Computed values

Within PBE+D3(BJ), SnSeTe in P3m1 is found to have a density of states within about 0.2 eV of the Fermi energy of 0.514 states/eV per atom, a ⟨v_F⟩ of 7.177 10⁵ m/s, a VRH shear modulus G of 7.76 GPa, an aggregate Young's modulus Y (VRH) of 22.26 GPa, an elastic stiffness coefficient c11 of 80.07 GPa and an elastic stiffness coefficient c12 of 39.74 GPa.
Within GGA-PBEsol, W3Ta3N4 in P4mm (+2.25% strain along [001], no Poisson relaxation) is found to have a density of states within about 0.2 eV of the Fermi energy of 0.275 states/eV per atom, an elastic strain energy of 8.877 meV per atom and a uniaxial stress (tension positive) of 11.42 GPa.
half-Heusler CoTiAs (at 2.5 GPa) was studied in r²SCAN+rVV10 (remark: without LO-TO splitting), where its highest phonon wavenumber at q = 0 (without LO–TO splitting) equals 303 cm^-1.
SnGe3 in R3m (-1.5% strain along [11-20], no Poisson relaxation) was studied in r²SCAN, where its average distance from each atom to its closest neighbor equals 2.498 Å, its shortest Ge–X distance (X in the first shell) equals 2.449 Å and its first-shell Ge bond distance (max.) equals 2.646 Å.